DFT results

HSE06 predicts that Li6Zn3Ge3O4N4F4 (I-4) has a calculated electronic band gap of 4.0 eV.
TASK predicts that ZnLiNaTe₂ (P3m1) has a calculated electronic band gap of 2.2 eV.
HSE06 gives Al₆AgCu₅Si₁₁P₂₀Se₄ (P1) (spin-restricted) a calculated electronic band gap of 2.0 eV.
HSE06 predicts that Cd3SiAs3 (P2/c) has a calculated electronic band gap of 0.0 eV.
r2SCAN+D4 predicts that GaNbSi (I4₁/amd) has a calculated electronic band gap of 0.0 eV.
QSGW predicts that Sn₂BaO₅ (Pbam) has a calculated electronic band gap of 5.0 eV.
PBE0 gives TaRbCs₂O₄ (R-3) a calculated electronic band gap of 5.6 eV.
HSE06 gives GaAuZn₂Te₄ (I-42m) a calculated electronic band gap of 1.3 eV.
r2SCAN predicts that InNb₅TiSb (Pmm2) has a calculated electronic band gap of 0.0 eV.
HSE06 gives Li2Ni19Si6O32 (C2/m) a calculated electronic band gap of 4.3 eV.
In the lab, BS (rhombohedral (r-BS), R-3m) shows an optical gap of 3.1 eV (powder, absorption onset at 400 nm, p-type, UV-vis absorption). HSE06+D3 predicts that BS (R3m) has a calculated electronic band gap of 2.8 eV.
r2SCAN gives Al₃Be₁₆RuCo₃Si (R3m) a calculated electronic band gap of 0.6 eV.
HSE06 predicts that FePS₃ (C2/m) has a calculated electronic band gap of 2.8 eV.
HSE06 predicts that BaCaLa2O2F6 (R3m) has a calculated electronic band gap of 5.9 eV.
HSE06 predicts that YAl3O6 (C2/m) has a calculated electronic band gap of 6.7 eV.
an optimally tuned hybrid with spin-orbit coupling gives Ti₂HfZn₃N₆ (P31m) a calculated electronic band gap of 2.3 eV.